Task: estimate the r2SCAN+U result for AcMo$_3$(BO$_3$)$_4$ [R32].
Answer: minimum B–O interatomic distance 1.36 angstrom, minimum Mo–O interatomic distance 2.09 angstrom and minimum Ac–O interatomic distance 2.53 angstrom

Task: estimate the r2SCAN+rVV10 result for Sc4CBr4Cl [C2/m].
Answer: minimum Sc–C interatomic distance 2.20 angstrom, minimum Sc–Br interatomic distance 2.66 angstrom and minimum Sc–Cl interatomic distance 2.81 angstrom

Task: estimate the r2SCAN+rVV10 result for Tl3HCl4 [Pmn21].
Answer: minimum H–Cl interatomic distance 1.56 angstrom and minimum Tl–Cl interatomic distance 2.84 angstrom

Task: estimate the r2SCAN+rVV10 result for C$_5$H$_7$Cl$_2$N$_5$ [Pnma].
Answer: minimum H–N interatomic distance 1.02 angstrom, minimum C–H interatomic distance 1.08 angstrom, minimum C–N interatomic distance 1.31 angstrom and minimum H–Cl interatomic distance 1.99 angstrom